Calculated properties

MnSiCO in No. 8, (001) in-plane biaxial strain of -1.5% | DFT-PBE | longest O–neighbour distance in the first coordination sphere 1.765 Å | strain component in the direction normal to (001) 0.678 %
BaSnHf2O6 in Pmm2, -0.8% biaxial strain in the (001) plane | DFT-r2SCAN | longest O–neighbour distance in the first coordination sphere 2.210 Å | strain component in the direction normal to (001) 0.691 %
LiAg3O2 in No. 72, (001) in-plane biaxial strain of +2% | DFT-PBE | longest O–neighbour distance in the first coordination sphere 2.168 Å | strain component in the direction normal to (001) -1.221 %
α-Bi2O3 in P21/c, -1.5% biaxial strain in the (010) plane | DFT-r2SCAN | longest O–neighbour distance in the first coordination sphere 2.590 Å | strain component in the direction normal to (010) 1.743 %